HISS gives oxygen vacancy near the a-Al$_2$O$_3$/a-SiO$_2$ interface (3-coordinated site (all Al) in amorphous Al$_2$O$_3$, 1.2 Å away from interface 1) (remark: one site in one model; a nearby site is lower; a lower state of another sort isn't counted; includes a wider rearrangement of the stack; a lower structure may be missing; the same calculation in HSE06 missed its lab check) a thermodynamic charge-state transition energy (+2/0) measured from the valence band top of amorphous Al$_2$O$_3$ of 4.29 eV.